Within GFN1-xTB (tight binding), Ge1 N8 Si4 Zr1 [Pm] (-2.4% (001) biaxial strain) is found to have an energy relative to the unstrained cell of 11.82 meV/atom and a mean in-plane stress, positive in tension of -6.791 GPa.
Hf1 O4 V1 [Cmmm] (uniaxial [001] strain of -0.5%) was studied in PET-OMat-S (machine-learned potential), where its energy relative to the unstrained cell equals 0.288 meV/atom and its uniaxial stress, positive in tension equals -1.568 GPa.
InSn3 [Fm-3m] (+1.6% uniaxial strain along [111]) was studied in MACE-MPA-0 (machine-learned potential), where its energy relative to the unstrained cell equals 0.706 meV/atom and its uniaxial stress, positive in tension equals 0.498 GPa.
WMoS2Te2 [P-6m2] (+1.6% biaxial strain in the (0001) plane) was studied in LDA, where its energy relative to the unstrained cell equals 7.114 meV/atom and its mean in-plane stress, positive in tension equals 3.346 GPa.
N4 Nb2 Ta1 Zr1 [P3m1] (-2.4% (0001) biaxial strain) was studied in SevenNet-l3i5 (machine-learned potential), where its energy relative to the unstrained cell equals 25.65 meV/atom and its mean in-plane stress, positive in tension equals -16.61 GPa.
ordered Hf0.75Zr0.25O2 [I-42m] (+3% (100) biaxial strain) was studied in PET-MAD-S 1.6 (machine-learned potential), where its energy relative to the unstrained cell equals 22.95 meV/atom and its mean in-plane stress, positive in tension equals 9.629 GPa.
Fe2 Ga1 O4 [Imma] (-1% (100) biaxial strain) was studied in MACE-MPA-0 (machine-learned potential), where its energy relative to the unstrained cell equals 1.590 meV/atom and its mean in-plane stress, positive in tension equals -2.209 GPa.
Al2 La1 O6 Y1 [I-42m] (+3% (001) biaxial strain) was studied in PBE, where its energy relative to the unstrained cell equals 16.57 meV/atom and its mean in-plane stress, positive in tension equals 7.994 GPa.
PtBi2 [I4/mmm] (+2% biaxial strain in the (001) plane) was studied in PBE+D3(BJ) (remark: doubtful), where its energy relative to the unstrained cell equals 6.416 meV/atom.
ordered Ta0.5Nb0.5SbO5 [Pm] (-2.4% (001) biaxial strain) was studied in PET-MAD-S 1.6 (machine-learned potential), where its energy relative to the unstrained cell equals 15.81 meV/atom and its mean in-plane stress, positive in tension equals -7.217 GPa.
Within PBEsol, Chevrel-phase Mo6PbS8 (-1.5% (0001) biaxial strain) is found to have an energy relative to the unstrained cell of 3.882 meV/atom and a mean in-plane stress, positive in tension of -2.236 GPa.
MgHgS2 [R3m] (-2.4% uniaxial strain along [11-20], other dimensions held) was studied in PBE+D3, where its energy relative to the unstrained cell equals 3.755 meV/atom and its uniaxial stress, positive in tension equals -2.081 GPa.
Within PET-OMAD-S (machine-learned potential), ordered Ga1.5Al0.5O3 [Cm] ((010) in-plane biaxial strain of -2.25%, no out-of-plane cell relaxation) is found to have an energy relative to the unstrained cell of 14.28 meV/atom and a mean in-plane stress, positive in tension of -10.19 GPa.
Within MACE-MPA-0 (machine-learned potential), TbAl4 [Imma] (-2% biaxial strain in the (001) plane) is found to have an energy relative to the unstrained cell of 7.185 meV/atom and a mean in-plane stress, positive in tension of -3.108 GPa.
KO3Br [R3m] (+2.4% uniaxial strain along [1-100], other dimensions held) was studied in PBE, where its energy relative to the unstrained cell equals 0.646 meV/atom and its uniaxial stress, positive in tension equals 0.725 GPa.
Within rVV10, α-PbO [P4/nmm] (-1.5% (001) biaxial strain) is found to have an energy relative to the unstrained cell of 3.220 meV/atom and a mean in-plane stress, positive in tension of -1.624 GPa.
ordered Cd0.5Zn0.5Se [P3m1] (-0.5% (0001) biaxial strain) was studied in WC, where its energy relative to the unstrained cell equals 0.367 meV/atom and its mean in-plane stress, positive in tension equals -0.475 GPa.
Within PBEsol, β-BeO (+1% (001) biaxial strain) is found to have an energy relative to the unstrained cell of 1.655 meV/atom and a mean in-plane stress, positive in tension of 4.033 GPa.
ordered In0.5Al0.5N [P3m1] (+1.5% (0001) biaxial strain) was studied in PBEsol, where its energy relative to the unstrained cell equals 5.291 meV/atom and its mean in-plane stress, positive in tension equals 4.320 GPa.
Within PBEsol, OI-HfO2 (+0.8% (100) biaxial strain) is found to have an energy relative to the unstrained cell of 1.229 meV/atom and a mean in-plane stress, positive in tension of 2.506 GPa.
Within PET-MAD-S 1.6 (machine-learned potential), ordered Ta0.75Nb0.25C [I4/mmm] (uniaxial strain ∥ [100]: -2.25%, transverse dimensions constant) is found to have an energy relative to the unstrained cell of 11.88 meV/atom and a uniaxial stress, positive in tension of -15.79 GPa.
Within SevenNet-l3i5 (machine-learned potential), ordered In0.5Ga0.25Al0.25N [Cm] ((001) in-plane biaxial strain of +2%, no out-of-plane cell relaxation) is found to have an energy relative to the unstrained cell of 11.04 meV/atom and a mean in-plane stress, positive in tension of 6.318 GPa.
A free-standing 2D crystal of As1 Bi2 Sb1 Se3 Te3 (isotropic in-plane strain of +1%) was studied in PET-OMat-S (machine-learned potential), where its energy relative to the unstrained cell equals 1.269 meV/atom and its mean in-plane stress, positive in tension equals 0.644 N/m.
Within Vashishta (force field), SiO2 [P6222] (+1% uniaxial strain along [0001]) is found to have an energy relative to the unstrained cell of 0.241 meV/atom and a uniaxial stress, positive in tension of 0.584 GPa.